Relaxed structures from a DFT study of Ga on Al's site next to Y on Al's site in Al2O3 (R-3c)

They can include metastable forms, forms that only their symmetry keeps from distorting, and reference structures, such as a clean host or a free molecule. Many lattices were held, and may come from another functional. Learned potentials proposed many of the starting structures, and made any amorphous part.

A supercell with the defect (74 Al, 1 Ga, 114 O and 1 Y atoms, charge +1, net moment 1 μB), relaxed in HSE06:
190
Lattice="4.7596 10.9917 -4.3321 7.1393 -9.6178 -4.3321 -11.8989 -1.374 -4.3321" pbc="T T T"
Al 0.008 0.001 -11.083
Al 0.021 -2.75 -10.62
Al -2.369 1.372 -10.606
Al 2.383 1.37 -10.58
O -3.135 -5.406 -9.76
O -3.106 -2.9 -9.791
O 1.654 -2.853 -9.753
O -0.69 -1.271 -9.773
O 4.035 -1.258 -9.754
O -3.232 -0.053 -9.816
O 6.218 0.003 -9.76
O -3.096 2.874 -9.76
O -3.101 5.394 -9.756
O -0.913 -4.121 -9.74
O 1.462 0 -9.743
O -0.722 1.26 -9.748
O 4.034 1.262 -9.747
O 1.652 2.851 -9.739
O -0.921 4.116 -9.743
Al -2.315 -1.416 -9.006
Al -4.797 -5.525 -8.905
Al 0.014 -5.507 -8.891
Al 2.388 -1.372 -8.911
Al 7.134 -1.371 -8.916
Al 0.005 2.749 -8.903
Al 4.761 2.744 -8.898
Al -4.749 2.801 -8.93
Al -2.386 6.874 -8.903
Al -2.436 -4.238 -8.487
Al -4.767 -8.258 -8.422
Al 2.392 -4.121 -8.43
Al 0.012 0.011 -8.426
Al 4.764 0.003 -8.421
Al 9.511 0.007 -8.426
Al -2.378 4.144 -8.424
Al 2.386 4.108 -8.417
Al -4.759 8.255 -8.427
Y -4.719 -0.061 -8.099
O -1.484 -2.782 -7.798
O -3.839 -9.622 -7.581
O -6.411 -8.359 -7.585
O -1.662 -8.357 -7.567
O -4.038 -6.786 -7.576
O 0.726 -6.768 -7.59
O -6.223 -5.502 -7.581
O -1.462 -5.521 -7.589
O 3.3 -5.488 -7.572
O -4.029 -4.308 -7.577
O 0.742 -4.249 -7.576
O 5.488 -4.233 -7.582
O -6.381 -2.62 -7.595
O 3.102 -2.635 -7.584
O 7.859 -2.64 -7.599
O -3.547 -1.75 -7.551
O 0.921 -1.38 -7.58
O 5.671 -1.392 -7.604
O 10.442 -1.369 -7.591
O -6.71 -0.104 -7.553
O -1.664 -0.107 -7.605
O 3.109 -0.114 -7.581
O 7.858 -0.118 -7.594
O 0.732 1.488 -7.577
O 5.489 1.489 -7.582
O 10.266 1.486 -7.604
O -6.21 2.749 -7.584
O 3.304 2.747 -7.579
O 8.067 2.739 -7.586
O -1.415 2.792 -7.577
O 0.747 4.018 -7.573
O 5.481 4.018 -7.592
O -4.037 4.106 -7.598
O -6.417 5.616 -7.58
O -1.646 5.624 -7.583
O 3.116 5.603 -7.58
O -3.829 6.898 -7.583
O 0.928 6.856 -7.558
O -6.407 8.132 -7.594
O -1.641 8.152 -7.602
O -4.036 9.73 -7.574
O -3.887 1.748 -7.545
Al 9.502 -2.736 -6.784
Al -7.145 -6.876 -6.741
Al -2.386 -6.886 -6.728
Al 2.375 -6.861 -6.73
Al -4.76 -2.874 -6.698
Al 0.099 -2.776 -6.697
Al 4.753 -2.756 -6.747
Al -7.205 1.425 -6.712
Al 2.384 1.376 -6.74
Al 7.136 1.371 -6.711
Al -2.301 1.459 -6.722
Al -4.754 5.538 -6.745
Al 0 5.494 -6.732
Al 4.763 5.494 -6.736
Al -2.386 9.62 -6.736
Al -4.755 -5.546 -6.253
Al -0.006 -5.514 -6.251
Al 4.752 -5.501 -6.252
Al -7.201 -1.365 -6.26
Al 2.387 -1.364 -6.264
Al 7.117 -1.388 -6.285
Al -9.551 2.744 -6.264
Al -4.73 2.813 -6.253
Al 0.029 2.772 -6.255
Al 4.767 2.756 -6.258
Al -2.374 6.877 -6.258
Al 7.148 6.874 -6.26
Al 2.378 -9.61 -6.242
Al 2.377 6.868 -6.242
Ga -2.384 -1.33 -6.061
O -5.448 -1.445 -5.516
O 6.351 0.066 -5.469
O -5.68 1.375 -5.465
O 6.42 2.693 -5.453
O 4.03 -9.729 -5.427
O 1.646 -8.131 -5.416
O 6.402 -8.138 -5.424
O -0.923 -6.876 -5.414
O 3.831 -6.873 -5.415
O -3.105 -5.627 -5.409
O 1.645 -5.61 -5.417
O 6.398 -5.62 -5.411
O -5.486 -4.029 -5.41
O -0.729 -4.006 -5.43
O 4.031 -4.016 -5.415
O 1.477 -2.753 -5.407
O 6.212 -2.762 -5.418
O -8.062 -2.747 -5.418
O -10.256 -1.488 -5.411
O -0.664 -1.506 -5.425
O 4.019 -1.504 -5.422
O -7.897 0.121 -5.374
O 1.644 0.113 -5.422
O -3.192 0.206 -5.447
O -10.456 1.37 -5.412
O -0.921 1.377 -5.42
O 3.816 1.377 -5.428
O -7.887 2.647 -5.412
O 1.651 2.639 -5.408
O -3.086 2.683 -5.376
O -0.721 4.243 -5.411
O 4.029 4.238 -5.409
O -5.489 4.25 -5.409
O -3.298 5.514 -5.409
O 1.462 5.496 -5.405
O 6.211 5.518 -5.421
O -0.727 6.762 -5.424
O 4.028 6.762 -5.416
O 1.649 8.361 -5.423
O 6.41 8.356 -5.422
O 3.832 9.62 -5.429
O -3.309 -2.827 -5.35
Al 4.755 -8.245 -4.576
Al 2.391 -4.137 -4.569
Al -9.54 -0.001 -4.558
Al 0.018 0.02 -4.557
Al 4.699 -0.016 -4.607
Al 2.376 4.125 -4.572
Al -2.368 4.153 -4.559
Al 4.757 8.25 -4.587
Al -2.363 -4.169 -4.54
Al -4.806 0.023 -4.54
Al 2.378 -6.881 -4.084
Al -4.743 -2.768 -4.057
Al 0.008 -2.764 -4.061
Al 4.759 -2.75 -4.097
Al -7.171 1.37 -4.081
Al -2.395 1.419 -4.069
Al 2.375 1.375 -4.086
Al -0.002 5.497 -4.095
Al 4.76 5.499 -4.093
O 3.105 -5.389 -3.251
O 0.924 -4.126 -3.251
O -1.648 -2.861 -3.252
O -4.031 -1.254 -3.273
O 3.233 -0.054 -3.269
O -6.223 0.002 -3.261
O -1.481 -0.003 -3.29
O 3.111 -2.868 -3.249
O 0.706 -1.266 -3.246
O -4.045 1.27 -3.245
O 0.717 1.261 -3.25
O -1.648 2.869 -3.235
O 3.066 2.881 -3.24
O 0.908 4.128 -3.245
O 3.109 5.394 -3.241
Al -2.381 -1.373 -2.404
Al 2.354 -1.394 -2.409
Al -0.006 2.749 -2.401
Al -0.003 0.001 -1.918
